DFT results

We ran r2SCAN on an In atom (bonded to 5 O; to 6 O without the defect; 2.44 Å from the defect) at an O vacancy holding one H (charge +1; as H on metal; the missing O was bonded to 1 In and 3 Zn; nearest metals Zn at 1.9 Å, Zn at 2.0 Å, Zn at 2.2 Å, In at 2.4 Å and Zn at 3.0 Å) in amorphous In-Zn oxide (In:Zn = 1:1) (remark: not checked against measurements; a learned potential made the glass; without the cell's charged background, about 0.2 eV higher per unit of positive charge; with the core hole its sign may differ) and found that its In 1s BE shift (initial state only) vs. mean In BE of the defect-free film is -0.12 eV and its initial-state chemical shift of the In 1s XPS binding energy from the same atom's defect-free value is 0.20 eV.